{"compound": "a free-standing (001) film of 6 cation layers cut from monoclinic (P21/c) HfO2", "system": "2×1 cell, bare, doped with 2 Dy for Hf and 1 O vacancy per 53 Å² cell, dopants in the second cation layer", "method": "LDA on r2SCAN+rVV10 geometries", "remark": "the same calculation in r2SCAN+rVV10 missed its lab check; includes a lasting rearrangement of the host", "E(Dy at site) − E(Dy at mid-film), negative if favorable [eV per Dy]": -0.419}